Crystal  Space group  System  Theory  Result
CaGe2Rh2  I4/mmm, no. 139  Na incorporated on the Ca sublattice, 1 in every 5 substituted  vdW-DF2  electronic density of states near the Fermi level (within about 0.4 eV) 0.409 states/eV per atom
ordered InAs0.75Sb0.25  I-42m, no. 121  P incorporated on the As sublattice (site 2 of 2), 1 in every 12 substituted  hybrid DFT (HSE06)  calculated maximum bandgap in the neighbourhood of the Fermi energy 0.293 eV; calculated energy separation between the highest filled and lowest empty states 0.293 eV